Crystal & Space group & System & Method & Remark & Result \\
\hline
RuTi intermetallic & #221 & vacancy-mediated Co diffusion, on Ru's site, paired with a vacancy of Ru & optB86b-vdW on r2SCAN geometries & not checked against measurements & solute–vacancy binding energy (positive = attractive) 0.15 eV \\
a-InGaZnO (In:Ga:Zn = 4:2:3) & - & O atom (bonded to 2 In and 2 Zn; 3.18 Å from the defect) at an O vacancy (charge 0; the missing O was bonded to 1 In, 1 Ga and 2 Zn; nearest metals Ga at 1.7 Å, Zn at 1.9 Å, Zn at 2.0 Å, In at 2.9 Å and Ga at 3.2 Å) & HSE06 on r2SCAN geometries & such values missed their lab check; a learned potential made the glass & ¹⁷O QCC (C_Q) 2.68 MHz \\
deprotonation of [CdCl$_2$(H$_2$O)$_4$] in water to give [CdCl$_2$(OH)(H$_2$O)$_2$]⁻, H$_2$O and H⁺ & - & - & PBE0-D3(BJ)/SMD//B3LYP-D4 with 12 explicit outer waters & the same calculation in ωB97M-V/SMD missed its lab check; the method's mean absolute error on like measurements is 2.2 log units & ionisation constant pKa at 25 °C 6.2 \\
gas-phase dissociative ionization e⁻ + SiMe2Cl → SiMeCl + CH3⁺ + 2 e⁻ & - & - & B2GP-PLYP-D3(BJ)//ωB97X-D3(BJ) & not checked against measurements & thermodynamic energy threshold E$_{thr}$ at 0 K 12.18 eV \\
bare Cu(111) slab & - & reaction FC6H4NH2 → C6H5FN* + H* (by N-H scission), 0.88 nm² cell, gas at 10 Pa & transition-state theory on rev-vdW-DF2//r2SCAN+rVV10 & this method missed its lab check on sticking probabilities & Arrhenius activation energy referenced to the adsorbed state at 250 °C 1.36 eV; log10 of the rate constant from the adsorbed state in s⁻¹ at 250 °C 0.1; log k$_b$ (base 10, backward reaction, s⁻¹) at 250 °C 4.6; log10 of the reactive sticking probability at 250 °C -9.9 \\
a-InGaZnO (In:Ga:Zn = 5:1:6) & - & O atom (bonded to 2 In and 2 Zn; 2.70 Å from the defect) at interstitial H (charge +1; as a hydroxyl; nearest metals Zn at 2.5 Å, Zn at 2.6 Å, In at 2.6 Å, In at 2.6 Å and In at 2.8 Å) & LAK on r2SCAN geometries & such values missed their lab check; a learned potential made the glass & ¹⁷O QCC (C_Q) 2.11 MHz \\
NO adsorbate on the (0001) surface of α-quartz SiO$_2$ with a geminal silanol coverage of 9.7 per nm² & - & coverage 0.70 per nm², intact & ωB97M-V//r2SCAN+rVV10 & the same calculation in r2SCAN+rVV10 missed its lab check & E$_{ads}$ (negative for stable adsorption) -0.16 eV \\
one platinum atom on an unsupported, defect-free monolayer of GaSe & - & - & r2SCAN+rVV10 & this method missed its lab check & E$_b$ at the lowest-energy site, relative to the free atom (positive = bound) 5.44 eV; E$_{TS}$ (through-sheet penetration, free atom = 0) -3.33 eV; E$_f$ at the lowest-energy site (μ_Pt = bulk Pt) 0.67 eV; E$_{TS}$ for penetration vs. bulk Pt 2.78 eV \\
Cu-decorated (11$\bar{2}$1)[1$\bar{1}$00] symmetric tilt grain boundary in hcp Ru & - & substituting for Ru, 1.19 solute atoms per nm² & r2SCAN & - & min. Cu-Ru interatomic distance, d$_{min}$ 2.53 Å; Bader-analysis charge state of the copper solute (negative = electrons gained) 0.06 e; expansion normal to the boundary relative to the clean boundary -0.01 Å \\
gas-phase reaction Lu(OEt)3 → Lu(OH)(OEt)2 + C2H4 & - & - & ωB97M(2)//PBE0-D3(BJ) & not checked against measurements & enthalpy of activation at 298 K (one step) 277.1 kJ mol⁻¹ \\
beta-Si$_3$N$_4$ & #176 & C$_\text{Si}$, charge -3, spin 1/2, about C1 symmetry, nucleus: N with 1 C at 1.45 Å and 2 Si at 1.74 Å, 1.45 Å from the atom with the most spin & HSE06 & this charge is never the stable one & isotropic hyperfine parameter A$_{iso}$ of ¹⁴N -2.57 MHz; nitrogen-14 anisotropic hyperfine parameter (A∥ − a)/2 3.79 MHz; ¹⁴N quadrupole coupling constant e²qQ/h -3.07 MHz; EFG asymmetry parameter η 0.72; Voronoi spin population of the atom 0.075 electrons; s contribution to the site's PAW-sphere spin magnetisation -0.001 electrons \\
aqueous oxidation of the Si-As bond of Si(OH)3-AsH2 (a cluster model of arsenic-doped silicon) by peracetic acid & - & 3 further explicit waters, etchant at 1 mol/L, multistep oxidation & ωB97M-V/SMD//B3LYP-D4 & this method missed its lab check; the change with temperature is unreliable; B3LYP-D4 and ωB97M-V disagree, so the saddle may be misplaced & activation free energy at 80 °C (largest rise from the reactants or any earlier minimum) 98.9 kJ mol⁻¹; lg(k/s⁻¹) per bond from Eyring theory at 80 °C and c(etchant) = 1 mol/L -1.8 \\
2H-WS$_2$ & - & Mg$_\text{W}$ & r2SCAN+rVV10 & the spin is unsure & no. of unpaired electrons for defect charge 0 2; μ_Mg in the PAW sphere at defect charge state q = 0 0.00 μB \\
monoclinic HfO$_2$ & - & C$_\text{O}$, threefold O site, charge +4, C relaxed off the site, like an interstitial beside a vacancy, no free-carrier scattering, 1e20 defects/cm³, averaged over directions & PBEsol (partly with r2SCAN force constants) + T-matrix and Boltzmann transport & the same calculation in r2SCAN missed its lab check on dopants that give free carriers; the defect's scattering is probably a little low; the host's anharmonic force constants fit less well than usual & phonon thermal conductivity degradation (T = 300 K) 33 %; additional thermal resistivity at 300 K 37 m K/kW \\
adsorbed HI on Co(0001) & - & - & RPBE//rev-vdW-DF2 & the same calculation in rev-vdW-DF2 missed its lab check & adsorption energy (negative values indicate binding) 0.06 eV \\
am-InGaZnO$_4$ & - & O atom (bonded to 1 In, 1 Ga and 2 Zn; 2.85 Å from the defect) at interstitial H (charge -1; as a hydroxyl; nearest metals Zn at 2.4 Å, Zn at 2.5 Å, In at 2.6 Å, Zn at 3.0 Å and Ga at 3.4 Å) & r2SCAN & such values missed their lab check; a learned potential made the glass; metals trap two of the electrons, and in HSE06 such forms are almost never as stable as charge +1 & ¹⁷O QCC (C_Q) -2.44 MHz; EFG asymmetry parameter η 0.75 \\